First-principles data

[DD-PBE0 on HSE06 geometries] hafnium orthosilicate (I4_1/amd, tetragonal), hydrogen interstitial neighboring a nitrogen substitutional on oxygen (H_i–N_O), charge -1, spin 1/2, about C1 symmetry, nucleus: Si with 4 O at 1.61 to 1.63 Å, 3.68 Å from the atom with the most spin (remark: this charge is never the stable one; the isotropic part lacks core polarization): isotropic ²⁹Si hyperfine parameter A_iso = -1.43 MHz, ²⁹Si anisotropic HFCC A_aniso (A∥ = A_iso + 2A_aniso) = -1.06 MHz
[DFT-HSE06] bixbyite indium(III) oxide (Ia-3, cubic), indium vacancy (VIn), charge +2, spin 3/2, on the In site with 6 O at a mean 2.19 Å, about C2 symmetry, nucleus: In with 6 O at 2.12 to 2.47 Å, 4.16 Å from the atom with the most spin, mean of 2 alike (remark: a lower, rearranged state exists; the state is in doubt; the ground state is unsure; the isotropic part lacks core polarization): A_iso(¹¹⁵In) = -10.7 MHz, axial hyperfine parameter b for indium-115 (with A∥ = a + 2b) = 0.25 MHz
[r2SCAN+rVV10] α-cristobalite SiO2(101) with 4.9 Q³ silanols/nm², In atom (in C6H19HfInN3O2; bonded to 2 O and N, and to 2 O of the surface) of the adsorbed product of the step In-O-H* + Hf(NMe2)4 → In-O-Hf(NMe2)3* + HNMe2 (earlier: InMe3 binds at O-H and loses Me as CH4, then H2O replaces the grafted group's Me with OH, releasing CH4 (twice)), surface concentration Γ = 0.61 nm⁻² (remark: the product may have lower forms): min. In-O bond distance = 2.03 Å, longest In-O bond distance = 2.13 Å, bond length d(In-N) = 2.33 Å, shortest In–O bond length to the surface = 2.00 Å, In-O bond length to surface (max) = 2.38 Å, vertical distance above the highest heavy atom of the adsorbate-free surface = 1.1 Å
[rev-vdW-DF2//r2SCAN+rVV10] initially bare MgO(100), after replacing 5.7 O per nm² by 2 Br each, 1.41 nm² cell (remark: a rebuilt layer, which a real surface needn't reach): shift of the vacuum level from the unmodified surface, relative to the potential deep in the slab = 1.89 eV
[DFT-r2SCAN] As substituting for Si at the Σ5 (210)[001] symmetric tilt grain boundary in diamond-cubic Si, substituting on the most compressed Si site, charge 0, one solute atom per 0.99 nm² (remark: not checked against measurements; a carrier is delocalized, so it depends on the cell's size): E_seg vs. substitutional solute in bulk Si (E_seg < 0: segregation favored) = -0.07 eV
[DFT-r2SCAN] interstitial H near the interface of amorphous HfO2 on amorphous InGaZn4O7, 2.7 Å into the amorphous HfO2 from interface 1, bonded to 1 O at charge +1, bonded to 1 Ga + 1 Zn at charge -1 (remark: one site in one model; a metastable level in HSE06; its depth differs with its charge; the same calculation in HSE06 missed its lab check): ε(0/-1) − E_VBM, a-InGaZn4O7 = 0.44 eV
[transition-state theory on r2SCAN+rVV10] amorphous TiO2 surface with an OH density of 4.1 nm⁻², reaction Ru(EtCp)(NC4H4) → RuC11H13N(H)* (in which the surface's O-H bond parts, with what it took from the surface in brackets; Ru(EtCp)(NC4H4) = (ethylcyclopentadienyl)(pyrrolyl)ruthenium), 10 Pa gas pressure, 1.46 nm² cell (remark: this method missed its lab check on sticking probabilities; no saddle was found; one patch of a glass that a learned potential made; the product can fall back, so it assumes a further step that takes 1 s): log10(net TOF / s⁻¹) at 150 °C, without competing reactions = -0.2, log10(net TOF / s⁻¹) at 250 °C, without competing reactions = -0.1, log10(net TOF / s⁻¹) at 350 °C, without competing reactions = -1.6, log10(net TOF / s⁻¹) at 450 °C, without competing reactions = -3.4
[RPBE//rev-vdW-DF2] H abstraction from adsorbed AlH3(N(CH3)3), giving AlH2(N(CH3)3)* + H*, on W(110) (remark: it probably has a faster way to split): activation barrier relative to the adsorbed reactant = 0.10 eV, transition-state energy referenced to the vapor-phase reactant = -2.83 eV